DFT results

When In2SnSe in Amm2 is calculated with BEEF-vdW (remark: doubtful), the density of states within about 0.4 eV of the Fermi level is 0.312 states/eV per atom.
We ran HSE06 on TiNbSi4 in C2/m and found that its density of states within about 0.4 eV of the Fermi level is 0.314 states/eV per atom.